First-principles data

Eu2O2S [No. 164], (11-20) slab, d_slab = 5.8 Å / HSE (remark: doubtful) / calculated band gap: 1.3 eV
SrRhCoO6 [No. 149], neutral oxygen self-interstitial, 27-atom supercell / HSE / density of states within about 0.4 eV of the Fermi level: 0.016 states/eV per atom / net spin moment of the cell: 10 μB / largest spin moment on one atom: 1.185 μB
Mg4YAg [Pmma] / PET-MAD-S 1.6 (machine-learned potential) / volume: 23 Å³/atom
BaRh2In9 [No. 191] / MS-B86bl / density of states within about 0.4 eV of the Fermi level: 0.280 states/eV per atom
beta-LiVPO5 / HSE03 (remark: doubtful) / calculated widest gap near the Fermi level: 2.594 eV
Pd2BiO4 [No. 2], lead substituting for palladium (site 3 of 4), 1/8 substitution / GGA-PBEsol / density of states within about 0.4 eV of the Fermi level: 0.207 states/eV per atom
Hf2CrIn [P4/mmm] / PET-OMat-S (machine-learned potential) / lowest optical phonon at the zone centre (negative if imaginary): 74.22 cm⁻¹
TiPd5Cu2 [No. 139], (1 0 0) slab, d_slab = 5.9 Å / HSE / calculated band gap: 0.0 eV
AgAl7 [No. 225], tin substituting for aluminum (next to 2 Ag and 10 Al), 1/28 substitution / LDA (remark: doubtful: it includes the strain energy of another functional's geometry) / substitution energy: 0.6 eV
Ag4Cu5 [P-1] / r²SCAN / lattice constant a: 4.618 Å / lattice constant b: 4.726 Å / lattice constant c: 6.146 Å / density: 9.766 g/cm³ / mean distance to the nearest neighbour: 2.570 Å / shortest distance between two atoms: 2.470 Å
Hf3Zr2Ti2N7 [C2/m] / r²SCAN / volume: 11 Å³/atom
Mn3Co7 [No. 123] / MEAM (force field) (remark: not the ground state; without LO-TO splitting) / top optical phonon: 241 cm-1
SrSnS2 [No. 11], (1 1 0) slab, d_slab = 8.8 Å / vdW-DF2 / electron affinity: 3.1 eV
InGeTe [No. 166], two-dimensional (2D) nanosheet, 1 ML / HSE12 / electron affinity: 4.6 eV
YNi2Zn4 [No. 136], (0 0 1) slab, d_slab = 8.0 Å / optPBE-vdW (remark: doubtful: it includes the strain energy of another functional's geometry) / surface energy: 1.4 J/m2
Ge5Si5C2 [No. 1], neutral carbon vacancy defect (next to 1 Ge and 3 Si), 24-atom cell, μi = μi(pure element) / GGA-PBEsol (remark: doubtful: a label or description may not fit the structure that was computed) / defect formation energy: -1.2 eV
Mg6TiO8 [No. 225], gallium substituting for magnesium, x_Ga = 4.17% / SCAN+rVV10 / net spin moment of the cell: 1.002 μB / largest spin moment on one atom: 0.360 μB
KNa2BiBr6 [R3], Li substituting for Na (site 2 of 2), 1 in 6 / HISS / calculated widest gap near the Fermi level: 4.726 eV / calculated gap between filled and empty levels: 4.726 eV
KScSe2 [No. 166], (11-20) slab, d_slab = 9.9 Å / GGA-PBEsol / ionization energy: 4.4 eV
HfZr2Ga2 [No. 127], aluminum substituting for gallium, 1/12 substitution / r²SCAN / substitution energy: 0.5 eV
MnP-type PtSi, (1 1 0) slab, d_slab = 6.1 Å / r2SCAN+SOC / work function: 4.9 eV; vs lab value: PtSi (Pnma): work function = 4.97 eV
Bi2InS4Cl [No. 12], (0 1 0) slab, d_slab = 3.9 Å / LDA (remark: doubtful: it includes the strain energy of another functional's geometry) / surface energy: 0.4 J/m2
Sr2Pd2Ga [No. 71] / HSE (remark: doubtful: it includes the strain energy of another functional's geometry) / energy of formation: -0.8 eV/atom
Ni2Cu2Al3 [No. 160], (11-20) slab, d_slab = 6.7 Å / AM05 / work function: 4.1 eV
CmAs [No. 225], (0 0 1) slab, d_slab = 11.6 Å / HISS / density of states within about 0.2 eV of the Fermi level: 0.055 states/eV per atom / spin polarisation near the Fermi level: 94.21 % / largest spin moment on one atom: 6.838 μB
TiCu3O4 [No. 8], (0 1 0) slab, d_slab = 7.3 Å / HSE / density of states within about 0.2 eV of the Fermi level: 0.261 states/eV per atom
TaPd [P4/nmm] / GGA-PBEsol / volume: 16 Å³/atom
Sc4Pd2CuGa [No. 166], germanium substituting for gallium, 1/4 substitution / r²SCAN / substitution energy: -0.2 eV
SnCSi8 [Cm] / PET-MAD-S 1.6 (machine-learned potential) / energy of formation: 0.2 eV/atom
Sr5Ca2 [C2/m] / rev-vdW-DF2 / density of states within about 0.2 eV of the Fermi level: 1.269 states/eV per atom
SrPdIn2Ga2 [No. 36] / PET-OMat-S (machine-learned potential) / bulk modulus: 48 GPa
BaCu2Se2 [No. 164], (11-20) slab, d_slab = 4.2 Å / HSE / electron affinity: 1.9 eV